Calculated properties

compound & space group & system & method & remark & result \\
\hline
3C-SiC & F-43m & Ti on C's site, charge +2, Ti relaxed off the site, like an interstitial beside a vacancy, no free-carrier scattering & PBEsol (partly with r2SCAN force constants) + T-matrix and Boltzmann transport & the same calculation in r2SCAN missed its lab check on dopants that give free carriers; the defect's scattering is probably a little low; may not be converged in the phonon mesh; rough, as it's largely extrapolated to long waves; from a small supercell, whose images affect the defect strongly & phonon thermal conductivity at room temperature and a defect density of 1 × 10²¹ cm⁻³ 66.1 W/m-K \\
c-boron nitride & - & substitutional beryllium impurity at the boron site, q = -1, without phonon-carrier scattering & HSE06 (partly with r2SCAN force constants) + T-matrix and Boltzmann transport & the same calculation in r2SCAN missed its lab check on dopants that give free carriers; the defect's scattering is probably a little low & k$_L$ (300 K, defect conc. 1e17 cm⁻³) 905 W/m-K; κ$_L$ at room temperature with 1 × 10¹⁸ defects/cm³ 903 W/m-K; phonon thermal conductivity at room temperature and a defect density of 1 × 10¹⁹ cm⁻³ 889 W/m-K; lattice thermal conductivity at room temperature for a defect concentration of 1 × 10²⁰ cm⁻³ 779 W/m-K; phonon thermal conductivity at room temperature and a defect density of 1 × 10²¹ cm⁻³ 459 W/m-K \\
C & Fd-3m & Sb on C's site, neutral, 1 unpaired electron, 1e20 defects/cm³ & r2SCAN + T-matrix and Boltzmann transport & this method missed its lab check; leaves out scattering by the defect's spin or reorientation; rough, as its electronic state depends on the k-points; the force constants are rough; sensitive to a small gap between the defect's levels & κ$_{lat}$ at room temperature with boundary scattering (L = 20 nm) 58.6 W/m-K; κ$_{lat}$ at room temperature with boundary scattering (L = 100 nm) 145 W/m-K; κ$_{lat}$ at room temperature with boundary scattering (L = 1000 nm) 244 W/m-K \\
bromellite (beryllium oxide) & - & interstitial fluorine atom, q = -1, w/o free-carrier scattering, directional avg. & PBEsol (partly with r2SCAN force constants) + T-matrix and Boltzmann transport & the same calculation in r2SCAN missed its lab check on dopants that give free carriers; the defect's scattering is probably a little low & k$_L$ (300 K, defect conc. 1e17 cm⁻³) 370 W/m-K; κ$_L$ at room temperature with 1 × 10¹⁸ defects/cm³ 363 W/m-K; phonon thermal conductivity at room temperature and a defect density of 1 × 10¹⁹ cm⁻³ 306 W/m-K; lattice thermal conductivity at room temperature for a defect concentration of 1 × 10²⁰ cm⁻³ 150 W/m-K; phonon thermal conductivity at room temperature and a defect density of 1 × 10²¹ cm⁻³ 50.1 W/m-K \\